Calculated properties

| Formula | Symmetry | Functional | Calculated maximum gap around the Fermi energy [eV] | Calculated energy of the lowest unoccupied state relative to the highest occupied state [eV] |
|---|---|---|---|---|
| orthorhombic MgO10Sn4Zn | Amm2 | HSE06@PBE | 3.136 | 3.136 |